{"formula": "clean GaN(10-10) surface", "case": "Cl atom (in Cl4Si2; bonded to Si; one of 2 alike) of reacted Si2Cl6 (split into Cl4Si2 (on Ga and N) and 2 × Cl (on Ga)), 1.01 nm⁻² coverage", "xc": "r2SCAN+rVV10", "remark": "other products may be lower", "Cl–Si bond length [angstrom]": 2.02, "z coordinate relative to the highest non-hydrogen atom of the slab without adsorbate [angstrom]": 3.3}
{"formula": "a-InGaO (In:Ga = 3:1)", "case": "O atom (bonded to 3 In at 2.01 to 2.14 Å) (the lower in coupling of 2 such), undefected host, quenched structure no. 7", "xc": "LAK on r2SCAN geometries", "remark": "such values missed their lab check; a learned potential made the glass", "¹⁷O quadrupole coupling constant (C_Q) [MHz]": 3.86}
{"formula": "pre-reactive complex for the protonolysis reaction Ta(CH3O)4(OH) + H2O → Ta(CH3O)3(OH)2 + CH3OH in the gas phase", "case": "spin singlet", "xc": "ωB97X-D3(BJ)", "Ta–O distance (bond broken in the reaction) [angstrom]": 1.92, "Mayer bond index of the Ta-O bond that the reaction cleaves": 1.07, "H–O distance (bond broken in the reaction) [angstrom]": 0.97, "Mayer bond index of the H-O bond that the reaction cleaves": 0.96, "d(Ta–O) for the bond formed by the reaction [angstrom]": 2.40, "Mayer bond order of the Ta–O bond formed in the reaction": 0.34}
{"formula": "amorphous oxide with a metal composition of In:Ga:Zn = 1:4:1", "case": "O atom (bonded to 1 In and 2 Ga at 1.87 to 2.15 Å), undefected host, quenched structure no. 5", "xc": "LAK on r2SCAN geometries", "remark": "such values missed their lab check; a learned potential made the glass", "¹⁷O quadrupole coupling constant (C_Q) [MHz]": 3.05}
{"formula": "α-quartz SiO2(0001) with 9.7 geminal silanols per nm², after adding 2.8 HF per nm²", "case": "one impact of a neutral 25 eV Ar atom, incident along the normal, on a line that passes 1.49 Å from H 2.4 Å above the top and 1.65 Å from O 1.6 Å above the top, slab at 0 K", "xc": "PBEsol on r2SCAN geometries", "remark": "not checked against measurements; a longer run might end differently; one trajectory, not a mean", "residual energy change ΔE (relaxed slab and departed species at rest minus unperturbed slab and free projectile) [eV]": 1.54}
{"formula": "reaction Pt(Cp)* + O* → Pt(cyclo[CCHCHCHCH])* + OH* on Pt(111)", "xc": "r2SCAN+rVV10//rev-vdW-DF2", "remark": "the same calculation in rev-vdW-DF2 missed its lab check", "E_TS − E_IS, with the reactants adsorbed separately as the initial state [eV]": 1.19}
{"formula": "Nd-doped polar orthorhombic HfO2 (Pca2₁) with Nd on 6.25% of cation sites and charge-compensating vacancies on 1.56% of O sites", "case": "(001) film, -2% biaxial strain, Hf30Nd2O63 SQS cell, homogeneous polarization switching via the tetragonal phase", "xc": "HSE06 on r2SCAN+rVV10 geometries", "remark": "the tetragonal structure is distorted; 4f levels left out", "computed band gap (at the transition state) [eV]": 5.78}
{"formula": "S3 Se1 Zn4", "sg": "P-43m", "case": "interstitial Si, ordered alloy", "xc": "HSE06", "remark": "a lower state may be missing; a charge may not be stable; the guest may have taken a host atom's site; this method missed its lab check", "q_min (lowest stable charge state) [e]": -2}